Within r2SCAN+rVV10, a surface Mo atom (bonded to 10 Mo, and to N and C of the adsorbate; level with the adsorbate-free surface's top heavy atom; one of 2 alike) beside intact adsorbed 1,3-dimethylimidazol-2-ylidene on bare Mo(110) slab (coverage 0.89 per nm²) is found to have a shortest bond length Mo-Mo of 2.70 Å, a longest bond length Mo-Mo of 3.16 Å, a bond length Mo-N (to the adsorbate) of 2.11 Å and a bond length Mo-C (to the adsorbate) of 2.43 Å.
Within r2SCAN+rVV10//rev-vdW-DF2, the elementary step C$_2$H$_4$* → CH$_2$CH* + H* on CH$_3$C-covered Ir(111) with 3.9 preadsorbed CH$_3$C per nm² (1.03 nm² cell) (remark: not checked against measurements) is found to have a reaction energy (each species adsorbed separately) of -0.20 eV.